- cristobalite-like GeSe2 (I-42d, tetragonal), antimony substitutional on germanium, with the pure elements as reservoirs: r²SCAN+rVV10 with HSE06 band edges (remark: not checked against measurements) formation energy with the Fermi level at midgap 1.20 eV, most stable charge state with the Fermi level at midgap -1 e
- zinc-blende AlAs, tungsten interstitial, with the pure elements as reservoirs: rev-vdW-DF2 with HSE06 band edges (remark: a lower state may be missing; not checked against measurements) formation energy with the Fermi level at midgap 4.30 eV, most stable charge state with the Fermi level at midgap 1 e
- ordered Hf0.5Zr0.5O2 (P-1, triclinic), gold substitutional on zirconium, an ordered alloy, with the pure elements as reservoirs: HSE (remark: a hybrid suits this metal reservoir poorly; not checked against measurements) formation energy with the Fermi level at midgap 11.75 eV, most stable charge state with the Fermi level at midgap -1 e, formation energy E_f of the defect with charge +1 for a Fermi level at the top of the valence band 11.73 eV, formation energy E_f of the defect with charge -1 for a Fermi level at the top of the valence band 14.48 eV, formation energy E_f of the defect with charge -2 for a Fermi level at the top of the valence band 17.86 eV, formation energy E_f of the defect with charge -3 for a Fermi level at the top of the valence band 21.66 eV
- B-Ta2O5, ruthenium substitutional on tantalum, with the pure elements as reservoirs: rev-vdW-DF2 with HSE06 band edges (remark: not checked against measurements) formation energy with the Fermi level at midgap 7.63 eV, most stable charge state with the Fermi level at midgap 0.00 e
- hexagonal BN, chlorine interstitial, with the pure elements as reservoirs: HSE (remark: a lower state may be missing; not checked against measurements) formation energy with the Fermi level at midgap 2.99 eV, most stable charge state with the Fermi level at midgap -1 e, formation energy E_f of the defect with charge +1 for a Fermi level at the top of the valence band 2.65 eV, formation energy E_f of the defect with charge 0 for a Fermi level at the top of the valence band 3.93 eV, formation energy E_f of the defect with charge -1 for a Fermi level at the top of the valence band 5.75 eV
- rhombohedral GeTe, manganese interstitial, with the pure elements as reservoirs: HSE (remark: a lower state may be missing; a hybrid suits this metal reservoir poorly; not checked against measurements) formation energy with the Fermi level at midgap 0.36 eV, most stable charge state with the Fermi level at midgap 2 e, formation energy E_f of the defect with charge +2 for a Fermi level at the top of the valence band -0.37 eV, formation energy E_f of the defect with charge +1 for a Fermi level at the top of the valence band 0.11 eV
- monoclinic HfO2 (P21/c, monoclinic), boron interstitial, with the pure elements as reservoirs: HSE (remark: a lower state may be missing; not checked against measurements) formation energy with the Fermi level at midgap 0.35 eV, most stable charge state with the Fermi level at midgap 3 e, formation energy E_f of the defect with charge +3 for a Fermi level at the top of the valence band -8.17 eV, formation energy E_f of the defect with charge +1 for a Fermi level at the top of the valence band -0.42 eV, formation energy E_f of the defect with charge -1 for a Fermi level at the top of the valence band 9.32 eV
- wurtzite AlN, yttrium substitutional on aluminum, with the pure elements as reservoirs: rev-vdW-DF2 with HSE06 band edges (remark: not converged with the cell's size; not checked against measurements) formation energy with the Fermi level at midgap 1.53 eV, most stable charge state with the Fermi level at midgap 0.00 e
- orthorhombic PbZrO3, strontium substitutional on lead, on the 4h site with 8 O neighbours at a mean 2.73 Å, with the pure elements as reservoirs: rev-vdW-DF2 with HSE06 band edges (remark: not checked against measurements) formation energy with the Fermi level at midgap -4.23 eV, most stable charge state with the Fermi level at midgap 0.00 e
- bixbyite In2O3 (Ia-3, cubic), potassium interstitial, with the pure elements as reservoirs: rev-vdW-DF2 with HSE06 band edges (remark: a lower state may be missing; not checked against measurements) formation energy with the Fermi level at midgap 1.34 eV, most stable charge state with the Fermi level at midgap 1 e
- monoclinic ZrO2, iridium substitutional on zirconium, with the pure elements as reservoirs: HSE (remark: a hybrid suits this metal reservoir poorly; not checked against measurements) formation energy with the Fermi level at midgap 10.07 eV, most stable charge state with the Fermi level at midgap -1 e, formation energy E_f of the defect with charge +3 for a Fermi level at the top of the valence band 7.16 eV, formation energy E_f of the defect with charge +2 for a Fermi level at the top of the valence band 7.23 eV, formation energy E_f of the defect with charge +1 for a Fermi level at the top of the valence band 8.38 eV, formation energy E_f of the defect with charge 0 for a Fermi level at the top of the valence band 10.10 eV
- alpha-quartz GeO2 (P3121, trigonal), titanium substitutional on germanium, with the pure elements as reservoirs: HSE (remark: not converged with the cell's size; a hybrid suits this metal reservoir poorly; not checked against measurements) formation energy with the Fermi level at midgap -4.20 eV, most stable charge state with the Fermi level at midgap 0.00 e, formation energy E_f of the defect with charge 0 for a Fermi level at the top of the valence band -4.20 eV
- zinc-blende InAs (F-43m, cubic), lead substitutional on indium, with the pure elements as reservoirs: r²SCAN+rVV10 with HSE06 band edges (remark: not checked against measurements) formation energy with the Fermi level at midgap 0.84 eV, most stable charge state with the Fermi level at midgap 1 e
- zinc-blende Ge0.5Si0.5, platinum substitutional on silicon, with the pure elements as reservoirs: rev-vdW-DF2 with HSE06 band edges (remark: not checked against measurements) formation energy with the Fermi level at midgap 0.68 eV, most stable charge state with the Fermi level at midgap 0.00 e
- β-MoSi2, fluorine interstitial, with the pure elements as reservoirs: HSE (remark: an unsure finite-size correction; a lower state may be missing; not checked against measurements) formation energy with the Fermi level at midgap 2.41 eV, most stable charge state with the Fermi level at midgap -1 e, formation energy E_f of the defect with charge +1 for a Fermi level at the top of the valence band 2.34 eV, formation energy E_f of the defect with charge -1 for a Fermi level at the top of the valence band 2.68 eV
- AlSb (F-43m, cubic), manganese substitutional on aluminum, with the pure elements as reservoirs: rev-vdW-DF2 with HSE06 band edges (remark: not checked against measurements) formation energy with the Fermi level at midgap 1.21 eV, most stable charge state with the Fermi level at midgap -1 e
- zinc-blende AlP (F-43m), interstitial Cu, with the pure elements as reservoirs: HSE (remark: a lower state may be missing; not checked against measurements) formation energy with the Fermi level at midgap 0.79 eV, most stable charge state with the Fermi level at midgap 1 e, formation energy E_f of the defect with charge +1 for a Fermi level at the top of the valence band -0.35 eV
- 4H-SiC (P63mc), Pd on Si's site, on the 2b site with 4 C neighbours at a mean 1.89 Å, with the pure elements as reservoirs: HSE (remark: a hybrid suits this metal reservoir poorly; not checked against measurements) formation energy with the Fermi level at midgap 5.60 eV, most stable charge state with the Fermi level at midgap -1 e, formation energy E_f of the defect with charge +2 for a Fermi level at the top of the valence band 4.37 eV, formation energy E_f of the defect with charge +1 for a Fermi level at the top of the valence band 4.75 eV, formation energy E_f of the defect with charge 0 for a Fermi level at the top of the valence band 5.69 eV, formation energy E_f of the defect with charge -1 for a Fermi level at the top of the valence band 7.17 eV
- zinc-blende GaAs (F-43m, cubic), magnesium interstitial, with the pure elements as reservoirs: rev-vdW-DF2 with HSE06 band edges (remark: a lower state may be missing; not checked against measurements) formation energy with the Fermi level at midgap 1.31 eV, most stable charge state with the Fermi level at midgap 2 e
- A-La2O3, carbon substitutional on lanthanum, with the pure elements as reservoirs: rev-vdW-DF2 with HSE06 band edges (remark: not checked against measurements) formation energy with the Fermi level at midgap 7.23 eV, most stable charge state with the Fermi level at midgap 1 e
- zinc-blende CdS (F-43m, cubic), boron interstitial, with the pure elements as reservoirs: r²SCAN with HSE06 band edges (remark: a lower state may be missing; an unsure finite-size correction; not checked against measurements) formation energy with the Fermi level at midgap 1.94 eV, most stable charge state with the Fermi level at midgap 3 e
- Zn2SnO4 (P4122), Er on Zn's site, on the 4c site with 4 O neighbours at a mean 1.99 Å, with the pure elements as reservoirs: r²SCAN with HSE06 band edges (remark: the guest's 4f shell is frozen; not checked against measurements) formation energy with the Fermi level at midgap -5.45 eV, most stable charge state with the Fermi level at midgap 1 e
- ordered Sc0.125Al0.875N (Cm, monoclinic), phosphorus substitutional on nitrogen, an ordered alloy, on the 2a site with 4 Al neighbours at a mean 1.94 Å, with the pure elements as reservoirs: rev-vdW-DF2 with HSE06 band edges (remark: not checked against measurements) formation energy with the Fermi level at midgap 3.26 eV, most stable charge state with the Fermi level at midgap 0.00 e
- ordered InAs0.25P0.75 (P-43m, cubic), copper interstitial, an ordered alloy, with the pure elements as reservoirs: rev-vdW-DF2 with HSE06 band edges (remark: a lower state may be missing; not checked against measurements) formation energy with the Fermi level at midgap 0.97 eV, most stable charge state with the Fermi level at midgap 1 e
- ZnInGaO4 (R3m), Si on Ga's site, with the pure elements as reservoirs: r²SCAN with HSE06 band edges (remark: not checked against measurements) formation energy with the Fermi level at midgap -2.78 eV, most stable charge state with the Fermi level at midgap 1 e
- rutile TiO2 (P42/mnm), W on Ti's site, with the pure elements as reservoirs: r²SCAN with HSE06 band edges (remark: not checked against measurements) formation energy with the Fermi level at midgap 1.51 eV, most stable charge state with the Fermi level at midgap 2 e
- tetragonal BaTiO3 (P4mm, tetragonal), rhodium substitutional on titanium, with the pure elements as reservoirs: rev-vdW-DF2 with HSE06 band edges (remark: the perfect host is probably unstable at 0 K; not checked against measurements) formation energy with the Fermi level at midgap 7.46 eV, most stable charge state with the Fermi level at midgap -1 e
- GaAl7N8 (Cm), Zr on Al's site, an ordered alloy, on the 4b site with 4 N neighbours at a mean 1.89 Å, with the pure elements as reservoirs: rev-vdW-DF2 with HSE06 band edges (remark: not checked against measurements) formation energy with the Fermi level at midgap 1.00 eV, most stable charge state with the Fermi level at midgap 1 e
- ZnTe (F-43m), interstitial Si, with the pure elements as reservoirs: HSE (remark: a lower state may be missing; not checked against measurements) formation energy with the Fermi level at midgap 4.10 eV, most stable charge state with the Fermi level at midgap 2 e, formation energy E_f of the defect with charge +2 for a Fermi level at the top of the valence band 1.78 eV, formation energy E_f of the defect with charge 0 for a Fermi level at the top of the valence band 4.17 eV
- B-Nb2O5, ruthenium substitutional on niobium, with the pure elements as reservoirs: HSE (remark: a hybrid suits this metal reservoir poorly; not checked against measurements) formation energy with the Fermi level at midgap 7.10 eV, most stable charge state with the Fermi level at midgap 0.00 e, formation energy E_f of the defect with charge +3 for a Fermi level at the top of the valence band 4.32 eV, formation energy E_f of the defect with charge +2 for a Fermi level at the top of the valence band 4.97 eV, formation energy E_f of the defect with charge +1 for a Fermi level at the top of the valence band 5.82 eV, formation energy E_f of the defect with charge 0 for a Fermi level at the top of the valence band 7.10 eV
- α-Si3N4, phosphorus substitutional on nitrogen, on the 6c site with 3 Si neighbours at a mean 1.73 Å, with the pure elements as reservoirs: HSE (remark: not checked against measurements) formation energy with the Fermi level at midgap 4.70 eV, most stable charge state with the Fermi level at midgap 0.00 e, formation energy E_f of the defect with charge +2 for a Fermi level at the top of the valence band 3.10 eV, formation energy E_f of the defect with charge +1 for a Fermi level at the top of the valence band 3.73 eV, formation energy E_f of the defect with charge 0 for a Fermi level at the top of the valence band 4.70 eV, formation energy E_f of the defect with charge -2 for a Fermi level at the top of the valence band 14.65 eV
- Cu2O (Pn-3m, cubic), potassium substitutional on copper, with the pure elements as reservoirs: r²SCAN with HSE06 band edges (remark: not converged with the cell's size; not checked against measurements) formation energy with the Fermi level at midgap -0.81 eV, most stable charge state with the Fermi level at midgap 0.00 e